## bare (111) face of copper, benzoic acid adsorbed, A = 0.88 nm² per cell
RPBE//r2SCAN+rVV10 results
remark: not checked against measurements
adsorption energy for molecular (undissociated) adsorption, negative if favourable: 0.73 eV

## methylated amorphous SiO₂ as a model for SiOCH, with 2.8 Si–CH₃ nm⁻² and 1.4 OH nm⁻², MoCl5 adsorbed on a full inhibitor layer of bis(dimethylamino)dimethylsilane (bound by SiMe2(NMe2)2 + H* → SiC4H12N* + C2H7N; 0.7 per nm²), A = 1.45 nm² per cell
optB88-vdW//r2SCAN+rVV10 results
remark: not checked against measurements; one patch of a glass that a learned potential made; the adsorbed precursor is ionized, so this holds only at about one per cell; the slab may have a lower form
adsorption energy for molecular (undissociated) adsorption, negative if favourable: -1.03 eV

## bare (110) face of tungsten, (cyclopentadienyl)tris(dimethylamido)hafnium adsorbed on a full inhibitor layer of butylphosphonic acid (bound by BuPO3H2 → PC4H10O3* + ½ H2; 5.4 per nm²), A = 1.48 nm² per cell
rev-vdW-DF2//r2SCAN+rVV10 results
remark: not checked against measurements
adsorption energy for molecular (undissociated) adsorption, negative if favourable: -0.61 eV

## a-Al₂O₃ (7.2 OH/nm²), MoO2Cl2 adsorbed on a full inhibitor layer of hexafluoroacetylacetone (enol) (bound by Hhfac + OH* → C5HO2F6* + H2O; 2.7 per nm²), A = 1.11 nm² per cell
ωB97M-V//r2SCAN+rVV10 results
remark: not checked against measurements; one patch of a glass that a learned potential made; the slab has a lower form
adsorption energy for molecular (undissociated) adsorption, negative if favourable: -0.47 eV

## bare (0001) face of ruthenium, phenylphosphonic acid adsorbed, A = 1.01 nm² per cell
r2SCAN+rVV10 results
adsorption energy for molecular (undissociated) adsorption, negative if favourable: -3.85 eV

## amorphous HfO2 with 6.7 OH per nm², HfI4 adsorbed on a full inhibitor layer of acetylacetone (enol) (bound by Hacac + OH* → C5H7O2* + H2O; 3.3 per nm²), 1.19 nm² cell
HSE06-D3(BJ)//r2SCAN+rVV10 results
remark: not checked against measurements; one patch of a glass that a learned potential made; the adsorbed precursor has a lower state, perhaps behind a barrier
adsorption energy for molecular (undissociated) adsorption, negative if favourable: -0.82 eV

## amorphous Si3N4 with 4.3 NH2 and 4.3 NH per nm², H2 adsorbed on a full inhibitor layer of 1,2,4-triazole (bound by triazole + NH2* → C2H2N3* + NH3; 3.4 per nm²), 1.16 nm² cell
optB88-vdW//r2SCAN+rVV10 results
remark: r2SCAN+rVV10 missed its lab check on layers' densities and losses; one patch of a glass that a learned potential made; the slab has a lower form
adsorption energy for molecular (undissociated) adsorption, negative if favourable: -0.14 eV

## fluorine-terminated TiN(111) with fluorine on every site that the next nitrogen layer would occupy, Mo(CO)6 adsorbed, A = 0.93 nm² per cell
rev-vdW-DF2//r2SCAN+rVV10 results
remark: not checked against measurements
adsorption energy for molecular (undissociated) adsorption, negative if favourable: -0.31 eV